{"compound": "gallium(III) arsenide (GaAs)", "space_group": "F-43m", "system": "undissociated screw dislocation, Burgers vector 1/2⟨110⟩, line along ⟨110⟩, core structure: glide set, reconstructed with a double period, dipole array with cores 20 Å apart", "method": "DFT (r2SCAN)", "remark": "not checked against measurements", "dislocation core energy with the core cutoff radius set to b [eV/Å]": 0.412, "total dislocation energy per unit length, core plus elastic [eV/Å]": 0.800, "prelogarithmic factor Kb²/4π [eV/Å]": 0.358, "dislocation excess volume per unit length [Å³/Å]": 2.9}